Calculated properties

Mg2PdCd in Fm-3m was studied in r2SCAN, where its photon-energy span of the hyperbolic band equals 0.00 eV, its metric chroma (C*) equals 9, its L* colour parameter equals 88, its a* (redness/greenness) equals -8, its b* value equals -3 and its lowest plasma energy ħω_p over all polarisations equals 8.05 eV.
Zr2AuH2 in I4/mmm was studied in r2SCAN, where its photon-energy span of the hyperbolic band equals 0.00 eV, its metric chroma (C*) equals 8, its L* colour parameter equals 70, its a* (redness/greenness) equals 8, its b* value equals -1 and its lowest plasma energy ħω_p over all polarisations equals 4.06 eV.
Within r2SCAN, CaIn7Sn in Cm is found to have a photon-energy span of the hyperbolic band of 0.00 eV, a metric chroma (C*) of 1, a L* colour parameter of 92, an a* (redness/greenness) of 1, a b* value of 0.00 and a lowest plasma energy ħω_p over all polarisations of 5.06 eV.
NbNiP in Pnma was studied in r2SCAN, where its photon-energy span of the hyperbolic band equals 0.00 eV, its metric chroma (C*) equals 1, its L* colour parameter equals 76, its a* (redness/greenness) equals 1, its b* value equals 0.00 and its lowest plasma energy ħω_p over all polarisations equals 2.14 eV.
Within r²SCAN+rVV10, BaMgSn in P4/nmm is found to have a photon-energy span of the hyperbolic band of 0.00 eV, a metric chroma (C*) of 5, a L* colour parameter of 76, an a* (redness/greenness) of 0.00, a b* value of 5 and a solar absorptance of a flat surface of 55 %.
Within r2SCAN, VPt8 in I4/mmm is found to have a photon-energy span of the hyperbolic band of 0.00 eV, a metric chroma (C*) of 2, a L* colour parameter of 90, an a* (redness/greenness) of 0.00, a b* value of 2 and a lowest plasma energy ħω_p over all polarisations of 5.30 eV.
Zr3P2Te in P6_3/mmc was studied in r2SCAN, where its photon-energy span of the hyperbolic band equals 0.00 eV, its metric chroma (C*) equals 19, its L* colour parameter equals 79, its a* (redness/greenness) equals 5, its b* value equals 19 and its lowest plasma energy ħω_p over all polarisations equals 3.07 eV.
Within r2SCAN, NbAsS in Immm is found to have a photon-energy span of the hyperbolic band of 0.29 eV, a metric chroma (C*) of 2, a L* colour parameter of 73, an a* (redness/greenness) of 2, a b* value of 0.00 and a lowest plasma energy ħω_p over all polarisations of 1.85 eV.
Within r²SCAN+rVV10, SrZrP2 in R-3m is found to have a photon-energy span of the hyperbolic band of 0.00 eV, a metric chroma (C*) of 20, a L* colour parameter of 69, an a* (redness/greenness) of -1, a b* value of 20 and a lowest plasma energy ħω_p over all polarisations of 1.61 eV.
Within r²SCAN+rVV10, AcTe3 in Cmcm is found to have a photon-energy span of the hyperbolic band of 2.09 eV, a metric chroma (C*) of 35, a L* colour parameter of 78, an a* (redness/greenness) of 3, a b* value of 35 and a lowest plasma energy ħω_p over all polarisations of 0.50 eV.
MgCuIn in P-62m was studied in r2SCAN, where its photon-energy span of the hyperbolic band equals 0.00 eV, its metric chroma (C*) equals 4, its L* colour parameter equals 88, its a* (redness/greenness) equals -1, its b* value equals -4 and its lowest plasma energy ħω_p over all polarisations equals 5.92 eV.
Within r²SCAN+rVV10, Nb3V4Pd in Im-3m is found to have a photon-energy span of the hyperbolic band of 0.00 eV, a metric chroma (C*) of 6, a L* colour parameter of 82, an a* (redness/greenness) of 2, a b* value of 5 and a lowest plasma energy ħω_p over all polarisations of 4.23 eV.
Na5Li2Hg in Pmma was studied in r2SCAN, where its photon-energy span of the hyperbolic band equals 0.00 eV, its metric chroma (C*) equals 5, its L* colour parameter equals 91, its a* (redness/greenness) equals 2, its b* value equals 4 and its lowest plasma energy ħω_p over all polarisations equals 4.03 eV.
Ti2Ag2In in I4/mmm was studied in r2SCAN, where its photon-energy span of the hyperbolic band equals 0.00 eV, its metric chroma (C*) equals 2, its L* colour parameter equals 76, its a* (redness/greenness) equals -2, its b* value equals -2 and its lowest plasma energy ħω_p over all polarisations equals 2.41 eV.
ThCTe in C2/m was studied in r2SCAN, where its photon-energy span of the hyperbolic band equals 0.34 eV, its metric chroma (C*) equals 13, its L* colour parameter equals 56, its a* (redness/greenness) equals 3, its b* value equals -13 and its lowest plasma energy ħω_p over all polarisations equals 1.20 eV.
Within r2SCAN, Li2PtSi in F-43m is found to have a photon-energy span of the hyperbolic band of 0.00 eV, a metric chroma (C*) of 27, a L* colour parameter of 92, an a* (redness/greenness) of -3, a b* value of 27 and a lowest plasma energy ħω_p over all polarisations of 7.73 eV.